Computed values

DFT (PBEsol) run on Pd segregated at the Σ9 (114)[1-10] symmetric tilt grain boundary in fcc Cu, one solute per 1.08 nm² of boundary area (remark: the same calculation in r2SCAN missed its lab check) finished: segregation energy from a substitutional site in bulk Cu (negative if bound) (most stable site) = -0.32 eV